Simulation summary

We ran RPBE on the (0 1 0) PtSr4 surface (Cmce) and found that its DFT-RPBE adsorption energy E_ads of H is -0.44 eV, its DFT-RPBE CO adsorption energy is -0.32 eV and its DFT-RPBE adsorption energy of atomic hydrogen minus that of CO is -0.12 eV. When Os3As4S2 (P21/c) is calculated with r²SCAN (remark: the magnetic order is undecided), the net spin moment is 0.00 μ_B/atom. When Ga2InTe3 (C2/m) is calculated with HSE06, the computed band gap Eg is 1.50 eV. We ran r²SCAN on Zr2CN4 (Immm) and found that its ρ_calc is 3.92 g/cm3, its energy relative to the most stable decomposition products is 21 meV per atom and its E_coh is 6.71 eV per atom. We ran r²SCAN on a neutral N monovacancy (VN) in MoCoN2 (P63/mmc) and found that its ΔM_tot per vacancy is 0.91 μB. When GaBa3N3 (Cmcm) is calculated with r²SCAN, the G-modulus is 20 GPa and the Young's modulus of elasticity is 53 GPa. When SrMn15TeS15 (Cm) is calculated with HSE06, the largest atom-resolved magnetic moment is 4.44 μB, the magnetization is 0.10 T and the energy advantage of parallel spin alignment over the best alternative arrangement is -60.2 meV per magnetic atom. We ran r²SCAN on the (0001) Os4W5C4 surface (P63/mmc) and found that its surface energy is 3.03 J m-2. We ran r²SCAN on oxygen dissolved at low concentration in HfSc2N3 (P-3m1) and found that its N-site substitutional solution enthalpy of O is -6.61 eV, its solution energy of O on the N site at saturation is -0.52 eV and its volume change per O atom substituting for N is -1.2 Å^3. When Cd3Ba2O5 (Immm) is calculated with r²SCAN, the net spin moment is 0.00 μ_B/atom. We ran r²SCAN on V2O5 (divanadium pentoxide) (C2) and found that its EST (electron) is 0.14 eV and its electron polaron level depth (E_CBM − ε_pol) is 0.65 eV. When the (211) surface of Hf4Ga3 (I-43d) is calculated with r²SCAN, the surface energy is 1.99 J m-2. We ran r²SCAN on LiCo3Al4 (Im-3m) (remark: the magnetic order is undecided) and found that its net spin moment is 0.00 μ_B/atom. We ran HSE06+D3 on Pt2SbP7F24 (R3m) and found that its computed SOC-corrected band gap is 5.09 eV, its ρ_calc is 3.46 g/cm3 and its energy relative to the most stable decomposition products is 83 meV per atom. We ran r²SCAN on ZnY5SrS5 (P4/nmm) and found that its net spin moment is 0.00 μ_B/atom. We ran r²SCAN on chalcopyrite magnesium silicon arsenide and found that its high-frequency dielectric constant ε∞ (r2SCAN) is 8.69. We ran r²SCAN on the (0001) K6Rb8Si4Te3F24 surface (R-3m) and found that its surface energy is 0.14 J m-2. We ran HSE06 on Ag4Sn7Se16 (R-3m) and found that its computed band gap Eg is 0.41 eV. We ran r²SCAN on a neutral Sr monovacancy (VSr) in Sn3AgSr (I4mm) (Sr-rich chemical potentials) and found that its formation energy E_f is 2.41 eV. We ran r2SCAN, Reuss's bound at 300 K on zircon-type gadolinium(III) arsenate and found that its Reuss bulk modulus KR at room temperature (r2SCAN) is 127.6 GPa. When ordered Hg0.75Cd0.25SnB2O6 (R-3) is calculated with r2SCAN+rVV10, the ρ_calc is 6.36 g/cm3, the energy relative to the most stable decomposition products is 1 meV per atom and the E_coh is 5.45 eV per atom. When the (20-21) Ag35Ba surface (P-6m2) is calculated with r²SCAN, the surface energy is 0.79 J m-2. We ran a search for surface states (r2SCAN) on Hf3Ga4O12 (C2/m) (remark: may differ on a face or cut of like energy) and found that its computed total extent of surface states into the band gap is 0.83 eV, its computed energy by which filled surface states extend into the bandgap is 0.82 eV and its computed energy depth to which empty surface states extend into the bandgap is 0.01 eV. We ran r²SCAN on the (1 0 0) ordered Zr3Ge0.5Si0.5 surface (Amm2) and found that its surface energy is 1.85 J m-2.